Calculated properties

When (C_O + H) near the a-SiO2/a-InGaZnO4 interface (model 2) (1.9 Å into the amorphous InGaZnO4 from interface 1) is calculated with HISS (remark: one site in one model; shallow levels aren't counted; the passivant doesn't stay bonded at the defect; includes a wider rearrangement of the stack; its depth differs with its charge), the thermodynamically stable charge state with E_F at the valence band maximum of amorphous InGaZnO4 is 7 e and the most stable charge state when E_F lies at the CBM of a-InGaZnO4 is -1 e.
We ran TASK on an O vacancy with 2 N in place of 2 O beside it near the interface of amorphous Al2O3 on amorphous InGaZnO4 (5.1 Å into the amorphous Al2O3 from interface 1) (remark: one site in one model; shallow levels aren't counted; the defect moves or rebonds away from this site; includes a wider rearrangement of the stack; a more oxidized form may be more stable) and found that its thermodynamically stable charge state with E_F at the valence band maximum of amorphous InGaZnO4 is 6 e.
We ran HSE06 on interstitial-type O defect near the boundary of non-crystalline HfO2 on non-crystalline InGaZnO4 (6.1 Å into the amorphous InGaZnO4 from interface 1, bonded to 1 In + 1 O + 1 Zn at charge 0, bonded to 3 Ga + 1 In at charge -2) (remark: one site in one model; shallow levels aren't counted) and found that its thermodynamically stable charge state with E_F at the valence band maximum of amorphous InGaZnO4 is 0.00 e and its most stable charge state when E_F lies at the CBM of a-InGaZnO4 is -2 e.